DFT results

vdW-DF2 predicts that tetragonal NbAg₄ (space group I4/m, tetragonal) has a formation energy of 0.33 eV atom⁻¹.
DFT-r2SCAN gives cubic TiV₃ (space group Fm3̄m, cubic) a formation energy of 0.08 eV atom⁻¹.
DFT-HSE06 gives orthorhombic Mg₂SnGeN₄ (space group Pmn2₁, orthorhombic) a formation energy of -0.48 eV atom⁻¹.
DFT-PBEsol gives hexagonal MoGaB₄ (space group P6/mmm, hexagonal) a formation energy of -0.01 eV atom⁻¹.